Simulation summary

Mn3GeO4 (space group Pmn2_1) / r2SCAN+U / net magnetic moment: 0.00 μB/atom
La12Mn3Al4Se28 (space group P1) / r2SCAN+rVV10 / net magnetic moment: 0.06 μB/atom
CrMnRu4Ga2 (space group P4/mmm) / DFT-r2SCAN / net magnetic moment: 0.00 μB/atom
Na2YOsO6 (space group P2_1/c) / DFT-r2SCAN / net magnetic moment: 0.00 μB/atom
Co3Ga (space group P6_3/mmc) / DFT-r2SCAN / net magnetic moment: 1.25 μB/atom
Ti3Ag4 (space group I4/mmm) / DFT-r2SCAN / net magnetic moment: 0.00 μB/atom
NaMnP2O7 (space group P2_1) / r2SCAN+U / net magnetic moment: 0.36 μB/atom
Ti5VPt2 (space group P-4m2) / DFT-r2SCAN / net magnetic moment: 0.00 μB/atom
Ba3Yb2O5Te (space group P4/mmm) / DFT-r2SCAN / net magnetic moment: 0.00 μB/atom
GdYP2 (space group R-3m) / DFT-r2SCAN / net magnetic moment: 1.75 μB/atom
NaRuMo2O8 (space group C2/m) / r2SCAN+U / net magnetic moment: 0.08 μB/atom
Sc3Zr3FeSb2 (space group P-62m) / DFT-r2SCAN / net magnetic moment: 0.34 μB/atom